Simulation summary

We ran PET-MAD-S 1.6 (machine-learned potential) on BiAsF10 (space group P4/m) (remark: doubtful: it includes the strain energy of another functional's geometry) and found that its energy of mixing from BiF5 and AsF5 in the I4/m structure is 38.58 meV/atom.